Computed values

Compound; Symmetry; System; Method; Result; expt.
tungsten phosphide; I41md; -; r2SCAN meta-GGA; "density of states within about 0.2 eV of the Fermi level 0.504 states/eV per atom; mean Fermi velocity 4.902 10⁵ m/s"; -
24R-zinc sulfide; R3m; +3% biaxial strain in the (11-20) plane; DFT (PBE); "hole mass (harmonic mean over directions) 0.403 m_e; energy relative to the unstrained cell 13.77 meV/atom; mean in-plane stress, positive in tension 3.724 GPa"; unstrained ZnS (phase not stated): hole mass = 0.58 m_e (300 K, zincblende and wurtzite not distinguished)
TiYTa2O8; C2; -; DFT (PBEsol); "shear modulus (Hill average) 64.02 GPa; Young's modulus (Hill average) 171.2 GPa; largest spin moment on one atom 0.691 μB; Poisson's ratio (Hill average) 0.337; longitudinal speed of sound in a polycrystal 5.800 km/s; transverse speed of sound in a polycrystal 2.878 km/s"; -
CaHf2O6Sr; Cmmm; -; r2SCAN+D3(BJ)-ATM; volume 13.3 Å³/atom; -